Within transition-state theory with Eckart tunneling on PBE0-D3(BJ)//ωB97X-D3(BJ), the homogeneous gas reaction in which HfF₄ and SiH₂I₂ swap ligands to yield HfF₃I and SiH₂FI (remark: not checked against measurements) is found to have a log₁₀ of the second-order rate constant (cm³ molecule⁻¹ s⁻¹) in the infinite-pressure limit at 100 °C of -19.7, a log₁₀ of the second-order rate constant (cm³ molecule⁻¹ s⁻¹) in the infinite-pressure limit at 200 °C of -18.6, a log₁₀ of the second-order rate constant (cm³ molecule⁻¹ s⁻¹) in the infinite-pressure limit at 300 °C of -17.9 and a log₁₀ of the second-order rate constant (cm³ molecule⁻¹ s⁻¹) in the infinite-pressure limit at 400 °C of -17.4.

the homogeneous gas reaction in which MoF₆ and Ga(CH₃)₃ swap ligands to yield Mo(CH₃)F₅ and Ga(CH₃)₂F was studied in transition-state theory with Eckart tunneling on PW6B95-D3(BJ)//ωB97X-D3(BJ) (ωB97X-V for some structures) (remark: not checked against measurements), where its log₁₀ of the second-order rate constant (cm³ molecule⁻¹ s⁻¹) in the infinite-pressure limit at 100 °C equals -18.8, its log₁₀ of the second-order rate constant (cm³ molecule⁻¹ s⁻¹) in the infinite-pressure limit at 200 °C equals -18.0, its log₁₀ of the second-order rate constant (cm³ molecule⁻¹ s⁻¹) in the infinite-pressure limit at 300 °C equals -17.4 and its log₁₀ of the second-order rate constant (cm³ molecule⁻¹ s⁻¹) in the infinite-pressure limit at 400 °C equals -17.0.

Within transition-state theory with Eckart tunneling on PBE0-D3(BJ)//ωB97X-D3(BJ), the homogeneous gas-phase protolytic reaction between RuCl₄ and N₂H₄ producing Ru(NH₂NH)Cl₃ and HCl (remark: the same calculation in ωB97M-V missed its lab check on rates; in ωB97M-V at 300 °C it's limited by collisions, so only an upper bound; a ground state's spin is unsure; needs a change of spin, so may be far slower; overstated, as the saddle lies below the reactants) is found to have a log10 of the high-pressure rate constant k∞ (cm³ molecule⁻¹ s⁻¹) on the triplet potential energy surface at T = 100 °C of -9.4, a log10 of the high-pressure rate constant k∞ (cm³ molecule⁻¹ s⁻¹) on the triplet potential energy surface at T = 200 °C of -9.3, a log10 of the high-pressure rate constant k∞ (cm³ molecule⁻¹ s⁻¹) on the triplet potential energy surface at T = 300 °C of -9.3 and a log10 of the high-pressure rate constant k∞ (cm³ molecule⁻¹ s⁻¹) on the triplet potential energy surface at T = 400 °C of -9.3.